Computed values

Sb4Se3Te3 [Pm] by PBE+D3(BJ) => lattice constant a 11.65 Å, lattice constant b 4.104 Å, lattice constant c 12.21 Å, density 6.298 g/cm³, mean distance to the nearest neighbour 2.786 Å, β of the conventional cell 90.39 °
tiemannite (mercury selenide), (110) surface, 13.1-Å-thick slab by r²SCAN+D3(BJ) => calculated band gap 0.4 eV [expt.: bulk HgSe (F-43m): band gap = 0.0 eV (zero-gap material)]
MgO6ReSr2 [Fm-3m, cubic], F-for-O substitution (F_O), 1 out of 24 by DFT-PBE (remark: doubtful) => substitution energy -0.4 eV
In3Se2S [Cm], sheet, 1 layer by r²SCAN+D3(BJ) => cleavage energy 0.3 J/m2
BaNiO6SrW [F-43m, cubic] by DFT-PBE => magnetic moment 0.2 μB/atom
Al3GaN4 [P3m1, trigonal], neutral Al vacancy defect (Vac_Al) (site 2 of 3), 32-atom supercell by DFT (r2SCAN) => net spin moment of the cell 3 μB, largest spin moment on one atom 0.527 μB
Ca2SeTe [R3m], (11-20) surface, 7.1 Å film by DFT (r2SCAN) => electron affinity 2.4 eV
C2NbTi [P4/mmm, tetragonal] by DFT-PBE => density of states within about 0.2 eV of the Fermi level 0.319 states/eV per atom, mean Fermi velocity 6.422 10⁵ m/s
ThOS [P4/nmm], (100) surface, 3.9 Å film by DFT (r2SCAN) => surface energy 0.7 J/m2
Ga3Mg [P6_3/mmc, hexagonal], neutral Mg vacancy defect (Vac_Mg), 24-atom supercell by BLYP (remark: doubtful) => density of states within about 0.4 eV of the Fermi level 0.406 states/eV per atom
BaCaNb2O6 [P4/mmm, tetragonal] by revTPSS => density of states within about 0.4 eV of the Fermi level 0.240 states/eV per atom
Cd4HgMg2Te8Zn [Imm2, orthorhombic] by DFT (LDA) (remark: doubtful: it includes the strain energy of another functional's geometry) => energy of mixing from MgCd2ZnTe4 and MgCd2HgTe4 in the Amm2 structure 0.284 meV/atom